Compound  Case  Functional  Remark  ¹⁷O quadrupolar coupling constant C_Q [MHz]
reduced-density amorphous InGaZnO$_{4}$ (ρ = 5.53 g cm⁻³)  O atom (bonded to 2 In and 2 Zn; 3.66 Å from the defect) at interstitial H (charge -1; as a hydroxyl; nearest metals In at 2.6 Å, In at 2.7 Å, In at 2.9 Å, Ga at 3.1 Å and In at 3.3 Å)  HSE06 on r2SCAN geometries  such values missed their lab check; a learned potential made the glass; metals trap two of the electrons, and in HSE06 such forms are almost never as stable as charge +1  3.68